C10H16O5 [P1, #1] by r2SCAN+rVV10 → mean Bader charge (C) 0.45 e, mean Bader charge (H) 0.07 e, mean Bader charge (O) -1.13 e
Ag4Zn3In [Immm] by r2SCAN meta-GGA → theoretical band gap 0.00 eV
C4LaN8RbSi [I-4, #82] by r2SCAN shifted to the HSE06 gap → refractive index at long wavelengths 1.77, electronic permittivity 3.13, refractive index at 589 nm 1.80, birefringence at long wavelengths 0.231, birefringence at 589 nm 0.251, Abbe number 32
Ba2Cu2Sr [P4/mbm, #127] by r2SCAN meta-GGA → electrons per atom (filled shells, Ba 5p) 6.0, band centre from the Fermi level (filled shells, Ba 5p) -14.29 eV, electrons per atom (filled shells, Cu 3d) 9.9, band centre from the Fermi level (filled shells, Cu 3d) -2.77 eV
Ba2CuZnSb2F14 [C2/c] by r2SCAN meta-GGA → magnetisation 0.038 T
CuTi2Zn5 [I4/mmm, #139] by r2SCAN meta-GGA → plasma frequency 5.76 eV, rms Fermi velocity 7.21 ×10⁵ m/s, resistivity times mean free path 11.4 ×10⁻¹⁶ Ω m², lowest plasma frequency 5.21 eV, highest plasma frequency 6.02 eV, resistivity times mean free path along best axis 10.6 ×10⁻¹⁶ Ω m²
Sn2TiV5 [P-4m2, #115] by r2SCAN meta-GGA → electrons per atom (filled shells, Sn 5p) 3.3, band centre from the Fermi level (filled shells, Sn 5p) -3.39 eV
C6H6ClN [Pnma] by r2SCAN+rVV10 → field gradient Vzz (N) -9.18 ×10²¹ V/m², field gradient's asymmetry (N) 0.19, quadrupole coupling size (N) 4.54 MHz, highest NQR line (N) 3.62 MHz, field gradient Vzz (Cl) 34.0 ×10²¹ V/m², field gradient's asymmetry (Cl) 0.07